With MACE-MPA-0 (machine-learned potential), we obtain for Sn incorporated on the Ge sublattice (site 1 of 2) in UCo2Ge2 (Cmmm, no. 65) (1 out of 12) a substitution energy of 1.07 eV.

With r2SCAN+rVV10, we obtain for Mo incorporated on the Ta sublattice in MAX-phase Ta2GaC (1 out of 16) a substitution energy of 0.93 eV.